Simulation summary

beta-lithium aluminide, p-type conduction
functional: HSE06 + SOC
Seebeck coefficient at 900 K (doping 1e+18 per cm³): -22 μV/K
Seebeck coefficient at 900 K (doping 1e+19 per cm³): -21 μV/K
Seebeck coefficient at 900 K (doping 1e+20 per cm³): -15 μV/K
Seebeck coefficient at 900 K (doping 1e+21 per cm³): 35 μV/K

SrYO(BO3) (Pnma), electrons
functional: r²SCAN + SOC
Seebeck coefficient at 900 K (doping 1e+18 per cm³): -582 μV/K
Seebeck coefficient at 900 K (doping 1e+19 per cm³): -386 μV/K
Seebeck coefficient at 900 K (doping 1e+20 per cm³): -203 μV/K
Seebeck coefficient at 900 K (doping 1e+21 per cm³): -88 μV/K

sillenite bismuth silicon oxide, p-type conduction
functional: HSE06 + SOC
Seebeck coefficient at 900 K (doping 1e+18 per cm³): 762 μV/K
Seebeck coefficient at 900 K (doping 1e+19 per cm³): 564 μV/K
Seebeck coefficient at 900 K (doping 1e+20 per cm³): 367 μV/K
Seebeck coefficient at 900 K (doping 1e+21 per cm³): 176 μV/K

Cu<sub>4</sub>Se<sub>4</sub>Ti (#121), p-type conduction
functional: HSE06 + SOC
Seebeck coefficient at 900 K (doping 1e+18 per cm³): 792 μV/K
Seebeck coefficient at 900 K (doping 1e+19 per cm³): 594 μV/K
Seebeck coefficient at 900 K (doping 1e+20 per cm³): 397 μV/K
Seebeck coefficient at 900 K (doping 1e+21 per cm³): 213 μV/K

ZrTi2Ni2Pd2As4 (Pm), holes
functional: r²SCAN + SOC
remark: The undoped crystal's own electrons and holes change the coefficient by 10 μV/K or more up to 10²⁰ per cm³ at 300 K, up to 10²¹ at 600 K and up to 10²¹ at 900 K, and the second set's often at heavier doping and lower temperature too. Those values, of which some even have their sign reversed, hang on the overlap, and on giving electrons and holes the same relaxation time. r2SCAN can close a real gap. HSE06 gives these bands no gap
Seebeck coefficient at 900 K (doping 1e+18 per cm³): 3 μV/K
Seebeck coefficient at 900 K (doping 1e+19 per cm³): 3 μV/K
Seebeck coefficient at 900 K (doping 1e+20 per cm³): 6 μV/K
Seebeck coefficient at 900 K (doping 1e+21 per cm³): 30 μV/K

tetragonal KN3 (I4/mcm), electrons
functional: r²SCAN + SOC
Seebeck coefficient at 900 K (doping 1e+18 per cm³): -719 μV/K
Seebeck coefficient at 900 K (doping 1e+19 per cm³): -521 μV/K
Seebeck coefficient at 900 K (doping 1e+20 per cm³): -328 μV/K
Seebeck coefficient at 900 K (doping 1e+21 per cm³): -162 μV/K

GeIrP (#31), p-type conduction
functional: r²SCAN + SOC
remark: The undoped crystal's own electrons and holes change the coefficient by 10 μV/K or more up to 10¹⁸ per cm³ at 300 K, up to 10¹⁹ at 600 K and up to 10²⁰ at 900 K, and the second set's often at heavier doping and lower temperature too. Those values hang on the gap, and on giving electrons and holes the same relaxation time. r2SCAN usually makes a gap too narrow. HSE06 gives these bands a gap of 0.45 eV
Seebeck coefficient at 900 K (doping 1e+18 per cm³): 96 μV/K
Seebeck coefficient at 900 K (doping 1e+19 per cm³): 121 μV/K
Seebeck coefficient at 900 K (doping 1e+20 per cm³): 242 μV/K
Seebeck coefficient at 900 K (doping 1e+21 per cm³): 170 μV/K

AgZn2InTe4 (I-42m), electrons
functional: r²SCAN + SOC
Seebeck coefficient at 900 K (doping 1e+18 per cm³): -353 μV/K
Seebeck coefficient at 900 K (doping 1e+19 per cm³): -180 μV/K
Seebeck coefficient at 900 K (doping 1e+20 per cm³): -104 μV/K

MgIn2Se2S2 (R-3m), electrons
functional: r²SCAN + SOC
Seebeck coefficient at 900 K (doping 1e+18 per cm³): -419 μV/K
Seebeck coefficient at 900 K (doping 1e+19 per cm³): -229 μV/K
Seebeck coefficient at 900 K (doping 1e+20 per cm³): -83 μV/K

HoPtSb (F-43m), holes
functional: r²SCAN + SOC
remark: The undoped crystal's own electrons and holes change the coefficient by 10 μV/K or more up to 10¹⁹ per cm³ at 600 K and up to 10¹⁹ at 900 K, and the second set's often at heavier doping and lower temperature too. Those values hang on the gap, and on giving electrons and holes the same relaxation time. In the DFT code and without spin-orbit coupling, HSE06 gives these bands a gap of 0.74 eV
Seebeck coefficient at 900 K (doping 1e+18 per cm³): 41 μV/K
Seebeck coefficient at 900 K (doping 1e+19 per cm³): 174 μV/K
Seebeck coefficient at 900 K (doping 1e+20 per cm³): 152 μV/K

tin(IV) sulfide (SnS<sub>2</sub>) (#166), p-type conduction
functional: r²SCAN + SOC
Seebeck coefficient at 900 K (doping 1e+18 per cm³): 863 μV/K
Seebeck coefficient at 900 K (doping 1e+19 per cm³): 665 μV/K
Seebeck coefficient at 900 K (doping 1e+20 per cm³): 467 μV/K
Seebeck coefficient at 900 K (doping 1e+21 per cm³): 270 μV/K

FeP<sub>3</sub> (#2), p-type conduction
functional: r²SCAN + SOC
remark: The undoped crystal's own electrons and holes change the coefficient by 10 μV/K or more up to 10¹⁸ per cm³ at 600 K and up to 10¹⁹ at 900 K, and the second set's often at heavier doping and lower temperature too. Those values, of which some even have their sign reversed, hang on the gap, and on giving electrons and holes the same relaxation time. r2SCAN usually makes a gap too narrow
Seebeck coefficient at 900 K (doping 1e+18 per cm³): -42 μV/K
Seebeck coefficient at 900 K (doping 1e+19 per cm³): 407 μV/K
Seebeck coefficient at 900 K (doping 1e+20 per cm³): 393 μV/K
Seebeck coefficient at 900 K (doping 1e+21 per cm³): 206 μV/K